Calculated properties

methylated amorphous SiO2 with 2.8 Si-CH3/nm² and 1.4 OH/nm² (model of SiOCH), reaction [C4H12NSi]* + RuCpEt(CO)2 → [C4H12NSi]Ru(C5H5)Et(CO)* + CO (RuCpEt(CO)2 = dicarbonyl(cyclopentadienyl)(ethyl)ruthenium) at a full inhibitor layer of bis(dimethylamino)dimethylsilane (bound by SiMe2(NMe2)2 + H* → SiC4H12N* + C2H7N; 0.7 per nm²), surface cell area 1.45 nm², p = 10 Pa by transition-state theory on ωB97M-V//r²SCAN+rVV10 (remark: not checked against measurements; from a constrained structure, not a true saddle; one patch of a glass that a learned potential made; the slab may have a lower form; with estimated vibrations) => log10(k/s⁻¹) from the adsorbed state at 250 °C -10.6
a-Si3N4 with 4.3 NH2/nm² and 4.3 NH/nm², reaction NH2* + BuNH2 → C4H10N* + NH3 (BuNH2 = butylamine), surface cell area 1.16 nm², p = 10 Pa by transition-state theory on optB88-vdW//r²SCAN+rVV10 (remark: r2SCAN+rVV10 missed its lab check on sticking probabilities; a higher saddle may lie on the way; its edge-sharing tetrahedra may be unusually reactive; one patch of a glass that a learned potential made; the slab has a lower form; with estimated vibrations) => log10(k/s⁻¹) from the adsorbed state at 250 °C -3.0
bare W(110), reaction [C2H6N]* + HfCp(OMe)3 → OMe* + [C2H6N]Hf(C5H5)(OMe)2 (HfCp(OMe)3 = (cyclopentadienyl)trimethoxohafnium) at a full inhibitor layer of bis(dimethylamino)dimethylsilane (bound by SiMe2(NMe2)2 → SiC4H12N* + C2H6N*; 1.3 per nm²), 1.48 nm² cell, gas at 10 Pa by transition-state theory on optB88-vdW//r²SCAN+rVV10 (remark: not checked against measurements; a structure isn't fully relaxed; from a constrained structure, not a true saddle; with estimated vibrations) => log10(k/s⁻¹) from the adsorbed state at 250 °C -8.2
a-Al2O3 (7.2 OH/nm²), reaction triazole → C2H2N3* + H* (by N-H scission; triazole = 1,2,4-triazole), surface cell area 1.11 nm², p = 10 Pa by transition-state theory on optB88-vdW//r²SCAN+rVV10 (remark: r2SCAN+rVV10 missed its lab check on sticking probabilities; includes a surface proton's move; one patch of a glass that a learned potential made; other bonds change too; the slab has a lower form; with estimated vibrations) => log10(k/s⁻¹) from the adsorbed state at 250 °C 4.2
a-HfO2 (6.7 OH/nm²), reaction O-[C4H12NSi]* + Hf(NEtMe)4 → O-Hf(NEtMe)3* + [C4H12NSi]NEtMe (Hf(NEtMe)4 = tetrakis(ethylmethylamido)hafnium) at a full inhibitor layer of bis(dimethylamino)dimethylsilane (bound by SiMe2(NMe2)2 + H* → SiC4H12N* + C2H7N; 1.7 per nm²), less one molecule per cell,, surface cell area 1.19 nm², p = 10 Pa by transition-state theory on rev-vdW-DF2//r²SCAN+rVV10 (remark: not checked against measurements; crowded by its periodic images; from a constrained structure, not a true saddle; one patch of a glass that a learned potential made; with estimated vibrations) => log10(k/s⁻¹) from the adsorbed state at 250 °C -3.3
Ru (0001), bare, reaction [C2H3O2]* + Hf(NEtMe)4 → NEtMe* + [C2H3O2]Hf(NEtMe)3* (Hf(NEtMe)4 = tetrakis(ethylmethylamido)hafnium) at a full inhibitor layer of acetic acid (bound by AcOH → C2H3O2* + ½ H2; 7.6 per nm²), less one molecule per cell,, surface cell area 1.57 nm², p = 10 Pa by transition-state theory on rev-vdW-DF2//r²SCAN+rVV10 (remark: not checked against measurements; from a constrained structure, not a true saddle; with estimated vibrations) => log10(k/s⁻¹) from the adsorbed state at 250 °C -20.1